First-principles data

## atomic Si on the Ir(111) surface, 1.7 Si atoms/nm², most stable site
rev-vdW-DF2 results
vibrational frequency of Si in the fixed host (lowest of three modes): 210 cm⁻¹
vibrational frequency of Si in the fixed host (middle of three modes): 210 cm⁻¹
vibrational frequency of Si in the fixed host (highest of three modes): 337 cm⁻¹